First-principles data

Formula	Space group	Theory	Cell volume per atom [Å^3/atom]
monoclinic indium gallium telluride (InGaTe3)	#12	GGA-PBEsol	31
HfTiO4	I-4m2	PET-OMat-S (machine-learned potential)	13